Within LAK on r2SCAN geometries, an O atom (bonded to 2 In and 2 Ga; 3.70 Å from the defect) at an O vacancy holding one H (charge -1; as H on metal; the missing O was bonded to 4 In; nearest metals In at 1.7 Å, In at 2.3 Å, In at 2.4 Å, In at 2.7 Å and In at 3.2 Å) in amorphous indium gallium oxide with an atomic In:Ga ratio of 3:1 (remark: such values missed their lab check; a learned potential made the glass; it may ionize in a larger cell; metals trap two of the electrons, and in HSE06 such forms are almost never as stable as charge +1) is found to have a quadrupole coupling C_Q of ¹⁷O of -2.46 MHz. gaseous Mn2(C7H12N3)2(C5H5)2 (C7H12N3 has SMILES C1CN=C2[N-]CCCN2C1) (from the crystal with space group P-1, 1 formula unit per primitive cell) was studied in r2SCAN on an unrelaxed geometry taken from a crystal (remark: the crystal's bond lengths may be wrong, to judge by measurements), where its energy of the S = 5 state relative to the broken-symmetry S = 0 state equals 7.0 kJ/mol, its energy of the S = 4 state relative to the broken-symmetry S = 0 state equals 153 kJ/mol, its energy of the S = 3 state relative to the broken-symmetry S = 0 state equals 183 kJ/mol, its energy of the S = 2 state relative to the broken-symmetry S = 0 state equals 329 kJ/mol, its energy of the S = 1 state relative to the broken-symmetry S = 0 state equals 364 kJ/mol and its energy of the S = 0 state relative to the broken-symmetry S = 0 state equals 572 kJ/mol. diffusion of the pair of substitutional Mg and a vacancy on Cu sites along the Σ5 (310)[001] symmetric tilt grain boundary in θ-CuAl2 was studied in RPBE (remark: not checked against measurements; the defect's lowest form includes an antisite, and might come apart), where its segregation energy from the same defect in bulk CuAl2 (negative if bound) equals -0.47 eV. Within DFT (PBEsol), tetragonal (P42/nmc) Hf0.5Zr0.5O2 with Mg on 6.25% of the cation sites and Ta on 12.5% of the cation sites (stress-free, one quasi-random Hf13Zr13Ta4Mg2O64 cell) (remark: the same calculation in r2SCAN+rVV10 missed its lab check; the tetragonal cell is distorted, and is tetragonal only on average) is found to have a mean static permittivity (at fixed strain) of 45.8, a lowest principal static permittivity (at fixed strain) of 20.7, a middle principal static permittivity (at fixed strain) of 48.9 and a highest principal static permittivity (at fixed strain) of 68.0. A surface Zn atom (bonded to 4 O; 1.2 Å below the adsorbate-free surface's top heavy atom; one of 3 alike) beside reacted B2H6 (rearranged) on hydroxylated wurtzite ZnO(0001), with 5.6 bridging OH per nm² (coverage 0.92 per nm²) was studied in PBEsol ΔSCF on r2SCAN+rVV10 geometries (remark: its lab check passed, but had no case like this; the slab has an unscreened polarization field; the slab's own field lowers the top's lines by roughly 0.2 eV against the substrate's; other products may be lower), where its core-level Zn 2p3/2 binding-energy shift (relative to the substrate's own line) equals 0.39 eV. Substitutional platinum (PtGe) in diamond-cubic Ge (No. 227) (at the measured lattice, charge -1, spin 1/2, about Cs symmetry, nucleus: Ge with 4 Ge at 2.45 Å, 6.26 Å from the atom with the most spin, mean of 2 alike) was studied in HSE06 hybrid DFT (remark: sensitive to the k-mesh; rough, as it's sensitive to the k-mesh; the isotropic part lacks core polarization), where its principal ⁷³Ge hyperfine value (smallest in size) equals -5.46 MHz, its principal ⁷³Ge hyperfine value (middle in size) equals -5.55 MHz and its principal ⁷³Ge hyperfine value (largest in size) equals -7.46 MHz. Migration of the rhenium interstitial in ZrN (No. 225) was studied in RPBE on r2SCAN geometries (remark: not checked against measurements), where its migration barrier (in all three dimensions) equals 1.15 eV and its solution energy at the highest saddle (against bulk Re) equals 10.83 eV. An O atom (neighbours Ga at 1.84 Å (which has 3 O), Ga at 1.86 Å (4 O), Zn at 2.02 Å (4 O); 2.68 Å from the defect) at an O vacancy holding one H (charge 0; as H on metal; the missing O was bonded to 2 Ga and 2 Zn; nearest metals Ga at 1.8 Å, Zn at 1.8 Å, Zn at 2.5 Å, Ga at 2.6 Å and Zn at 3.3 Å) in amorphous In-Ga-Zn oxide (In:Ga:Zn = 1:1:4) was studied in LAK on r2SCAN geometries (remark: not checked against measurements; a learned potential made the glass; it may ionize in a larger cell; this form is never the stable one in HSE06), where its isotropic ¹⁷O hyperfine coupling equals -58.1 MHz, its principal ¹⁷O hyperfine value (smallest in size) equals -45.0 MHz, its principal ¹⁷O hyperfine value (middle in size) equals -45.4 MHz and its principal ¹⁷O hyperfine value (largest in size) equals -83.9 MHz. Within r2SCAN meta-GGA, the tantalum–vacancy complex (TaHf–VZr) in ordered Hf0.5Zr0.5O2 (No. 7) (ordered alloy, ground-state structure in each charge state) (remark: its two charges lie on unlike sites or axes; not checked against measurements) is found to have a transition level above valence band (-3/-4) of 4.43 eV, a pressure coefficient of the transition level's height above the valence band (-3/-4) of 16 meV/GPa and a pressure coefficient of the transition level's depth below the conduction band (-3/-4) of -3 meV/GPa. Within HSE06 hybrid DFT, the nitrogen–hydrogen complex (N_O–H_i) in low quartz (SiO2) (μ_tot(q = +1) = 1 μB, μ_tot(q = 0) = 0 μB) is found to have a transition level above valence band (+1/0) of 1.21 eV and a transition level below conduction band (+1/0) of 6.61 eV. CH3C(CH)O* → CH2C(CH)O* + H* on η2-CuAl(001) (Al/Cu-terminated, axis convention b < c < a) was studied in optB88-vdW//rev-vdW-DF2 (remark: the same calculation in rev-vdW-DF2 missed its lab check), where its activation barrier from the adsorbed reactant equals 1.36 eV. Within LAK ΔSCF on r2SCAN geometries, an O atom (neighbours Ga at 1.86 Å (which has 4 O), Ga at 1.88 Å (4 O), Zn at 2.02 Å (4 O), Zn at 2.18 Å (4 O); H at 2.25 Å; 2.25 Å from the defect) at interstitial H (charge -1; as H on metal; nearest metals Zn at 1.7 Å, Ga at 1.9 Å, Zn at 2.1 Å, Ga at 2.4 Å and Zn at 2.9 Å) in amorphous multicomponent oxide with In, Ga and Zn cations in a mole ratio of 1:3:6 (remark: not checked against measurements; a learned potential made the glass; usually not the lowest form at this charge; without the cell's charged background, about 0.2 eV higher per unit of positive charge) is found to have a core-level O 1s binding-energy shift (relative to its element's mean in the defect-free film) of 0.68 eV. Within LAK with a full core hole on r2SCAN geometries, the mean spectrum of 8 random O atoms in amorphous gallium zinc oxide with an atomic Ga:Zn ratio of 5:1 (defect-free quenched configuration #2, spectral broadening 1 eV, measured ZnO peak used as the energy calibration standard) (remark: such values missed their lab check; a learned potential made the glass) is found to have an onset of the O K-edge absorption (where the cross-section reaches 0.25 Mb) of 532.62 eV, a centroid of the O K-edge absorption (over 528 to 548 eV) of 538.81 eV and a peak energy of the O K-edge absorption (the only peak) of 534.6 eV. Within r2SCAN meta-GGA, the nitrogen–tantalum complex (NS–TaMo) in molybdenite (MoS2) (No. 194) (2H, expt. lattice, 0 charge state) is found to have a Bader charge of Mo (mean over 2 atoms 2.4 Å from the defect's centre) of 1.40 e, a Bader charge of S (one atom 2.4 Å from the defect's centre) of -0.68 e, a Bader charge of S (mean over 2 atoms 2.7 Å from the defect's centre) of -0.71 e, a Bader charge of S (mean over 2 atoms 3.2 Å from the defect's centre) of -0.72 e, a Bader charge of Mo (mean over 2 atoms 3.4 Å from the defect's centre) of 1.25 e and a Bader charge of S (mean over 2 atoms 3.4 Å from the defect's centre) of -0.64 e. Mn at the Σ13 (510)[001] symmetric tilt grain boundary in bcc Mo (substituting for Mo 3.0 Å from the boundary plane, one solute atom per 0.76 nm²) was studied in r2SCAN meta-GGA (remark: this method missed its lab check), where its segregation energy from a substitutional site in bulk Mo (negative if bound) equals -0.04 eV. grain-boundary diffusion of Ni along the Σ11 (113)[1-10] symmetric tilt boundary of fcc Rh was studied in DFT (PBEsol) (remark: the same calculation in r2SCAN missed its lab check), where its energy of the substitutional Ni above the most stable state of Ni there equals 0.00 eV, its energy of the pair of substitutional Ni and a vacancy on Rh sites above the most stable state of Ni there equals 1.74 eV and its energy of the Ni interstitial or interstitialcy above the most stable state of Ni there equals 2.50 eV. The band of the O-H stretch of OH bonded to three La (3 modes per cell) at the reacting site before the step O-H* + HfCl4 → O-HfCl3* + HCl on hydroxylated h-La2O3(0001) slab carrying 10.0 OH groups per nm² (lateral cell size 1.2 nm²) was studied in DFT (PBEsol) (remark: not checked against measurements; one of several forms of this termination), where its infrared intensity (per cell, field normal to the surface) equals 25 km/mol. Within DD-r2SCAN, a carbon-for-oxygen substitution (CO) in rutile SnO2 (μ_tot(q = +6) = 0 μB, μ_tot(q = +5) = 1 μB) (remark: it has rearranged away from the named sites; the same atoms are lower as another defect; one charge is never the lowest (negative U); an unsure charge correction; such values missed their lab check) is found to have a relaxation energy (charge +6, from the geometry of charge +5) of 1.02 eV, a Huang Rhys factor (charge +6, from the geometry of charge +5) of 36, an effective phonon energy (charge +6, along the +6/+5 configuration coordinate) of 23 meV, an effective phonon energy (charge +5, along the +6/+5 configuration coordinate) of 21 meV and an emission width at 0 K (hole capture at charge +5) of 0.48 eV. an ordinary bond between two Si atoms near the boundary between SiO2 and Si0.75Ge0.25(001) epitaxially strained to Si (1.5 Å into the Si0.75Ge0.25 from interface 1, total charge 0, reaction: Si-Si + H2O → Si-OH + H-Si) was studied in RPBE (remark: one path at one site in one model; not checked against measurements), where its energy of the initial state relative to the neutral site alone and H2O in the gas equals 0.49 eV and its energy of the final state relative to the neutral site alone and H2O in the gas equals 0.65 eV. The fluorine–nitrogen complex (FO–NO) in MgO (No. 225) (charge +1, spin 1/2, about C2 symmetry, nucleus: O with 6 Mg at 2.09 to 2.11 Å, 3.02 Å from the atom with the most spin, mean of 2 alike) was studied in DD-PBE0 on HSE06 geometries (remark: the sign means little, as η is near 1), where its quadrupole coupling eQVzz/h of ¹⁷O equals 0.14 MHz. Within r2SCAN + harmonic transition-state theory, a vacant O site near the interface of SiO2 on both polar faces of GaN (5.5 Å into the amorphous SiO2 from interface 2, the N face, (000-1), of GaN against SiO2, total charge 0, reaction: Si-Si + H2 → Si-H + H-Si) (remark: one path at one site in one model; may include a change elsewhere in the stack; only H's modes are counted; no tunnelling; not checked against measurements) is found to have a kinetic isotope effect on the forward rate, hydrogen over deuterium (at 125 °C) of 1.7, a kinetic isotope effect on the forward rate, hydrogen over deuterium (at 400 °C) of 1.8, a kinetic isotope effect on the reverse rate, hydrogen over deuterium (at 125 °C) of 2.7 and a kinetic isotope effect on the reverse rate, hydrogen over deuterium (at 400 °C) of 1.9. Within r2SCAN on HSE06 geometries, the chlorine–germanium complex (ClO–GeZr) in m-ZrO2 (charge 0, spin 1/2, on the O site with 3 Zr at a mean 2.09 Å, about C1 symmetry, nucleus: O with 1 Ge at 1.82 Å and 2 Zr at 2.06 to 2.17 Å, 1.82 Å from the atom with the most spin) (remark: this charge is never the stable one) is found to have a quadrupole coupling eQVzz/h of ¹⁷O of -3.89 MHz and a net spin on the atom (in its Voronoi cell) of 0.048 electrons. Within r2SCAN-D4//ωB97X-D3(BJ), the protonolysis reaction Ti(OH)3I(g) + H2O(g) → Ti(OH)4(g) + HI(g) (remark: the same calculation in ωB97M-V missed its lab check on transition metals' reaction enthalpies) is found to have a reaction enthalpy at 298 K of 22.5 kJ/mol. An ordered monolayer of the amine C12H27N (R-NH2 → RNH2*, R = dodecyl) on bare tetragonal SrTiO3(001), TiO2-ended was studied in optB88-vdW on rev-vdW-DF2 geometries (remark: not checked against measurements; a small difference, which magnifies errors), where its reaction energy per added molecule (on going from 3.30 to 4.95 per nm², negative if favourable) equals -2.2 eV.